First-principles data

We ran r2SCAN on a dilute Co impurity in ordered Hf0.5Ti0.5C (R-3m) and found that its heat of solution of Co is 2.07 eV, its heat of solution of Co at saturation is 2.07 eV and its change of volume by one atom of Co is 8.4 Å³.
We ran r2SCAN on a dilute Co solute in Hf2MoC3 (P-3m1) and found that its heat of solution of Co is 1.56 eV, its heat of solution of Co at saturation is 1.56 eV and its change of volume by one atom of Co is 8.9 Å³.
We ran r2SCAN on a dilute Co impurity in Ru5 Si3 (Pbam) and found that its heat of solution of Co is 0.18 eV, its heat of solution of Co at saturation is 0.18 eV and its change of volume by one atom of Co is -2.8 Å³.
We ran r2SCAN on a dilute Co solute in Ti2TaC3 (Pnma) and found that its heat of solution of Co is 2.56 eV, its heat of solution of Co at saturation is 2.56 eV and its change of volume by one atom of Co is -2.9 Å³.
We ran r2SCAN on a dilute Co solute in Nb3AlC (Cmcm) and found that its heat of solution of Co is 0.54 eV, its heat of solution of Co at saturation is 1.32 eV and its change of volume by one atom of Co is -3.6 Å³.
When a dilute Co impurity in Hf5 N4 (R-3m) is calculated with r2SCAN, the heat of solution of Co is 1.07 eV, the heat of solution of Co at saturation is 1.54 eV and the change of volume by one atom of Co is 10.3 Å³.
We ran r2SCAN on a dilute Co impurity in Sc3 Si5 (P-62m) and found that its heat of solution of Co is -0.52 eV, its heat of solution of Co at saturation is 0.68 eV and its change of volume by one atom of Co is -1.1 Å³.